Calculated properties

r2SCAN+rVV10 run on Ta2Te2Se in C2/m finished: distance between the nearest tantalum and selenium atoms = 2.58 Å, distance between the nearest tantalum and tellurium atoms = 2.77 Å
r2SCAN run on Ta₁₂NbO₃₃ in #5 finished: distance between the nearest tantalum and oxygen atoms = 1.83 Å, distance between the nearest niobium and oxygen atoms = 1.84 Å
r2SCAN+rVV10 run on CaYNi2 in R3m finished: closest Ni–Ni contact distance = 2.28 Å, distance between the nearest yttrium and nickel atoms = 2.82 Å, distance between the nearest calcium and nickel atoms = 3.01 Å
r2SCAN+rVV10 run on ZnIn₂TeS₃ in #10 finished: distance between the nearest zinc and sulfur atoms = 2.33 Å, distance between the nearest indium and sulfur atoms = 2.42 Å, distance between the nearest zinc and tellurium atoms = 2.64 Å